Calculated properties

Q: What does HSEsol give for the (010) surface of Bi3InS6 (space group P21/m) (6.0 Å film)?
A: The electron affinity χ is 4.25 eV.

Q: What does r2SCAN meta-GGA give for a (110) slab of IrTiO4 (space group I4_1md, no. 109) (9.3 Å thick film)?
A: The electron affinity χ is 6.58 eV.

Q: What does r2SCAN+D3(BJ) give for Y substituting for Sc in a sheet of ScSe2 (1 in 12)?
A: The electron affinity χ is 4.34 eV.

Task: estimate the r2SCAN+D3(BJ) result for the (100) surface of AgCuAl2Se4 (space group I-42m) (14.0 Å film).
Answer: electron affinity χ 4.89 eV

Q: What does HSE06 hybrid DFT give for an atomically thin sheet of matlockite-type PbFI (N = 2 layers)?
A: The electron affinity χ is 4.07 eV.

Task: estimate the DFT-LDA result for a (010) surface slab of silicon(IV) sulfide (approximately 12 Å thick, with Se on the outermost S sites).
Answer: electron affinity χ 3.81 eV

Q: What does DFT-LDA give for a (010) slab of wurtzite-derived cadmium germanium nitride (13.7 Å thick film)?
A: The electron affinity χ is 5.04 eV.

Q: What does r2SCAN+D3(BJ) give for an atomically thin sheet of silicon monotelluride (space group C2, no. 5) (N = 2 layers)?
A: The electron affinity χ is 3.66 eV.